First-principles data

NH2 on acac-precovered Rh(211) (1.7 acac/nm²), 1.78 nm² cell, acac: acetylacetonate; r2SCAN+rVV10//rev-vdW-DF2 (remark: the same calculation in rev-vdW-DF2 missed its lab check on clean surfaces; the slab's lower magnetic state isn't used); formation energy w.r.t. NH3(g) + H2(g): -1.01 eV
Ir(cyclo[CCH2CH2CHCHCH2CH2CH])(MeCp) adsorbed on Ir(100); rev-vdW-DF2 (remark: this method missed its lab check; an adsorbate's ring lies on the surface, and has nearly left its metal); formation energy relative to Ir(s), CH4(g) and H2(g): 10.27 eV